Simulation summary

intermetallic MgVOsIr [F4̄3m, No. 216], compare: mixture; LDA against the same mixture relaxed again; energy above the competing phase assemblage in the local-density approximation 49 meV atom⁻¹
barium ferrate [Pnma, No. 62], compare: mixture; LDA against the same mixture relaxed again; energy above the competing phase assemblage in the local-density approximation -82 meV atom⁻¹